DFT results

scalar-relativistic ωB97M-V gives an isolated system of one neutral nitrogen atom and one neutral mercury atom (lowest state found, impact parameter b = 0, vs. Ecm) (remark: not checked against measurements) a distance of closest approach (at 1 eV) of 1.884 Å, a distance of closest approach (at 3 eV) of 1.637 Å, a distance of closest approach (at 10 eV) of 1.379 Å, a distance of closest approach (at 30 eV) of 1.152 Å, a distance of closest approach (at 100 eV) of 0.900 Å and a distance of closest approach (at 300 eV) of 0.687 Å.

scalar-relativistic LDA predicts that an isolated system of one neutral calcium atom and one neutral bromine atom (lowest state found, impact parameter b = 0, vs. Ecm) (remark: not checked against measurements) has a distance of closest approach (at 1000 eV) of 0.539 Å and a distance of closest approach (at 3000 eV) of 0.3705 Å.

scalar-relativistic MP2 gives an isolated system of one neutral gallium atom and one neutral cadmium atom (lowest state found, impact parameter b = 0, vs. Ecm) (remark: not checked against measurements) a distance of closest approach (at 1 eV) of 2.123 Å, a distance of closest approach (at 3 eV) of 1.912 Å, a distance of closest approach (at 10 eV) of 1.641 Å, a distance of closest approach (at 30 eV) of 1.383 Å, a distance of closest approach (at 100 eV) of 1.114 Å and a distance of closest approach (at 300 eV) of 0.878 Å.

scalar-relativistic ωB97M-V gives an isolated system of one neutral lithium atom and one neutral magnesium atom (lowest state found, impact parameter b = 0, vs. Ecm) (remark: not checked against measurements) a distance of closest approach (at 1 eV) of 2.094 Å, a distance of closest approach (at 3 eV) of 1.687 Å, a distance of closest approach (at 10 eV) of 1.162 Å, a distance of closest approach (at 30 eV) of 0.829 Å, a distance of closest approach (at 100 eV) of 0.570 Å and a distance of closest approach (at 300 eV) of 0.3558 Å.

scalar-relativistic PBE0 gives an isolated system of one neutral bromine atom and one neutral xenon atom (lowest state found, impact parameter b = 0, vs. Ecm) (remark: not checked against measurements) a distance of closest approach (at 1000 eV) of 0.689 Å and a distance of closest approach (at 3000 eV) of 0.4826 Å.

scalar-relativistic LDA gives an isolated system of one neutral magnesium atom and one neutral tungsten atom (lowest state found, impact parameter b = 0, vs. Ecm) (remark: not checked against measurements; lacks spin-orbit coupling, which matters here) a distance of closest approach (at 1 eV) of 2.056 Å, a distance of closest approach (at 3 eV) of 1.891 Å, a distance of closest approach (at 10 eV) of 1.588 Å, a distance of closest approach (at 30 eV) of 1.297 Å and a distance of closest approach (at 100 eV) of 1.013 Å.

scalar-relativistic LDA gives an isolated system of one neutral strontium atom and one neutral palladium atom (lowest state found, impact parameter b = 0, vs. Ecm) (remark: not checked against measurements) a distance of closest approach (at 1 eV) of 1.787 Å, a distance of closest approach (at 3 eV) of 1.716 Å, a distance of closest approach (at 10 eV) of 1.569 Å, a distance of closest approach (at 30 eV) of 1.376 Å, a distance of closest approach (at 100 eV) of 1.130 Å and a distance of closest approach (at 300 eV) of 0.908 Å.

scalar-relativistic Hartree-Fock gives an isolated pair of neutral Al and Pd atoms (lowest electronic state found, head-on collision, by centre-of-mass energy) (remark: not checked against measurements) a distance of closest approach (at 1000 eV) of 0.521 Å and a distance of closest approach (at 3000 eV) of 0.3516 Å.